Simulation summary

| Compound | Space group | Functional | Result |
|---|---|---|---|
| ordered Mo0.25W0.75N | Amm2 | vdW-DF-cx | calculated band gap 0.00 eV |
| aluminium monoselenide | P63/mmc | r2SCAN+D3(BJ) | density 3.746 g/cm³; mean distance to the nearest neighbour 2.605 Å; lattice constant a 4.513 Å; lattice constant c 5.326 Å; shortest distance from Al to another atom 2.605 Å |